DFT (LDA) gives the (1 0 0) surface of tetragonal Ga4GeSb2Te (I-42m, #121) (slab thickness = 6.0 Å) (remark: doubtful: it includes the strain energy of another functional's geometry) a specific surface energy of 0.69 J/m2. DFT (r2SCAN) predicts that the (0 0 1) surface of tetragonal RhLaBN (P4/nmm, #129) (slab thickness = 22.4 Å) has a specific surface energy of 1.05 J/m2.